Ba4SbTe2I [I4/mmm] by WC (remark: doubtful: it includes the strain energy of another functional's geometry) => energy of formation -1.6 eV/atom
SnGe3Si6 [I-4m2] by PBEsol (remark: without LO-TO splitting) => top optical phonon 466 cm-1